Computed values

the Co2Pt2NiAl(010) surface (C2/m) (3.7 Å thick) was studied in r²SCAN+rVV10 (remark: doubtful: it includes the strain energy of another functional's geometry), where its surface energy equals 2.34 J/m². Within r²SCAN, the LuScO2(11-20) surface (R-3m) (8.6 Å thick) is found to have a surface energy of 1.24 J/m². Within PET-OMAD-S (machine-learned potential), the (010) surface of Mg5Rh6Bi (Cmmm) (19.8 Å film) is found to have a surface energy of 1.71 J/m². the Ag7Cu3(101) surface (P4/mmm) (8.5 Å thick) was studied in GGA-PBEsol, where its surface energy equals 1.37 J/m². Within BEEF-vdW, the Mg3Ni2In2(10-11) surface (R-3m) (11.5 Å thick) (remark: doubtful: it includes the strain energy of another functional's geometry) is found to have a surface energy of 0.88 J/m². The (010) surface of CuGeSiP3 (Cm) (3.7 Å film) was studied in PET-OMAD-S (machine-learned potential), where its surface energy equals 0.78 J/m². Within r²SCAN, the Y3Pd2(100) surface (P4/mbm) (11.5 Å thick) is found to have a surface energy of 1.23 J/m². Within HSE, the La6AuAg2(10-11) surface (P-3m1) (8.5 Å thick) (remark: doubtful: it includes the strain energy of another functional's geometry) is found to have a surface energy of 0.83 J/m². the BaAg2SiS2Te2(100) surface (C2) (10.7 Å thick) was studied in GGA-PBEsol, where its surface energy equals 0.22 J/m². The (110) surface of Ti2GeSi3 (Pmm2) (4.5 Å film) was studied in HSE (remark: doubtful: it includes the strain energy of another functional's geometry), where its surface energy equals 1.29 J/m². Within HSE12s, the Mn2CoAl2B2(100) surface (Cmmm) (5.7 Å thick) (remark: doubtful: it includes the strain energy of another functional's geometry) is found to have a surface energy of 0.52 J/m². The (100) surface of ZrInTe (I4/mmm) (4.0 Å film) was studied in HSE (remark: doubtful: it includes the strain energy of another functional's geometry), where its surface energy equals 0.86 J/m². The (11-20) surface of Zn2In2O5 (R3m) (3.4 Å film) was studied in N12 (remark: doubtful: it includes the strain energy of another functional's geometry), where its surface energy equals 0.72 J/m². the ZrPbO4(110) surface (I4_1md) (9.8 Å thick) was studied in r²SCAN, where its surface energy equals 1.16 J/m². the Pt2NiCu3(100) surface (C2/m) (11.7 Å thick) was studied in GGA-PBEsol, where its surface energy equals 2.25 J/m². The (10-10) surface of Co5Ni (P-62m) (14.8 Å film) was studied in PET-OMat-S (machine-learned potential), where its surface energy equals 2.61 J/m². Within GGA-PBEsol, the Cd3HgS2Se2(11-20) surface (R3m) (8.4 Å thick) is found to have a surface energy of 0.31 J/m². the In2Ga3P5(100) surface (I-4m2) (7.9 Å thick) was studied in HSE, where its surface energy equals 0.74 J/m². the AgInSn(11-20) surface (R3m) (6.7 Å thick) was studied in r²SCAN, where its surface energy equals 0.31 J/m². Within TM, the IrCuZnGa(100) surface (I-4m2) (7.6 Å thick) (remark: doubtful: it includes the strain energy of another functional's geometry) is found to have a surface energy of 2.01 J/m². the Zr4FeGa(110) surface (P4/mcc) (9.1 Å thick) was studied in r²SCAN+rVV10, where its surface energy equals 1.76 J/m². Within r²SCAN+rVV10, the Pb2Sn2SeTe3(010) surface (C2/m) (8.9 Å thick) (remark: doubtful: it includes the strain energy of another functional's geometry) is found to have a surface energy of 0.37 J/m². Within N12, the Sc2ZnGa(110) surface (Fm-3m) (9.3 Å thick) (remark: doubtful: it includes the strain energy of another functional's geometry) is found to have a surface energy of 1.51 J/m². Within r²SCAN, the (010) surface of Ti2IrSi2 (C2/m) (7.7 Å film) is found to have a surface energy of 2.40 J/m². the HfTa4Si3(101) surface (I4/mcm) (9.0 Å thick) was studied in r²SCAN, where its surface energy equals 2.04 J/m². the Ca3Ni4In4(001) surface (I-43m) (7.7 Å thick) was studied in r²SCAN, where its surface energy equals 1.19 J/m². Within HSE, the Ti4AgAl5(110) surface (P4/mmm) (8.0 Å thick) (remark: doubtful: it includes the strain energy of another functional's geometry) is found to have a surface energy of 1.75 J/m². Within HSE, the CaAu2GaAl(100) surface (P4/nmm) (6.5 Å thick) (remark: doubtful: it includes the strain energy of another functional's geometry) is found to have a surface energy of 0.94 J/m². the HfTi2C(100) surface (Cmmm) (9.2 Å thick) was studied in r²SCAN, where its surface energy equals 1.98 J/m². the Zr2TaSi2(100) surface (P4/mbm) (6.8 Å thick) was studied in vdW-DF-C09 (remark: doubtful: it includes the strain energy of another functional's geometry), where its surface energy equals 3.04 J/m². Within GGA-PBEsol, the (101) surface of Ca2Rh (I4/mcm) (4.6 Å film) is found to have a surface energy of 0.74 J/m². Within HSE, the (001) surface of Ba3Ag2Sn2 (C2/m) (7.8 Å film) (remark: doubtful: it includes the strain energy of another functional's geometry) is found to have a surface energy of 0.61 J/m².